First-principles data

| formula | symmetry | method | result |
|---|---|---|---|
| half-Heusler TiRhSb | F-43m | DFT-PBEsol | conduction-band effective mass 0.63 m0 |
| Sn2HgS3 | I4/mmm | DFT-r2SCAN | length of lattice vector a 3.984 Å; c-axis length 17.54 Å; crystallographic density D_x 6.372 g/cm3; nearest-neighbor distance averaged over all atoms 2.821 Å; smallest interatomic separation 2.817 Å |